At the PBEsol+DMFT level, TaMoAs₂ (Imm2) (under biaxial strain of -1% in the (100) plane) shows a max. long-lived d moment (PM state) of 0.098 Bohr magnetons, a highest instantaneous on-site magnetic moment of the d electrons of 1.753 Bohr magnetons and a mass enhancement m*/m of 1.062.

According to PBEsol+DMFT, ruthenium (Ru) (Cmcm) has a max. long-lived d moment (PM state) of 0.095 Bohr magnetons, a highest instantaneous on-site magnetic moment of the d electrons of 1.585 Bohr magnetons and a mass enhancement m*/m of 1.183.

According to PBEsol+DMFT, SrPdP (P6̄m2) has a max. long-lived d moment (PM state) of 0.017 Bohr magnetons, a highest instantaneous on-site magnetic moment of the d electrons of 0.671 Bohr magnetons and a mass enhancement m*/m of 1.017.

According to PBEsol+DMFT, HfTiN2 (I41/amd) (on the lattice of HfZrN2) has a max. long-lived d moment (PM state) of 0.219 Bohr magnetons, a highest instantaneous on-site magnetic moment of the d electrons of 1.484 Bohr magnetons and a mass enhancement m*/m of 1.266.